Computed values

The (111) surface of Mg2C (Fm-3m) (15.7 Å film) was studied in SCAN, where its ionization energy equals 3.06 eV.
Within DFT (PBEsol), substitutional In on the Ge site in Mg2Ge2PAs3 (C2, no. 5) (1 in 8) is found to have a substitution energy of 0.57 eV.
Within SCAN+rVV10, CaNi4Si2 (P42/mnm, no. 136) (remark: doubtful: it includes the strain energy of another functional's geometry) is found to have a formation energy of -0.52 eV/atom.
The (10-10) surface of Ru2Rh (P-3m1) (9.3 Å film) was studied in DFT (LDA), where its work function equals 5.00 eV.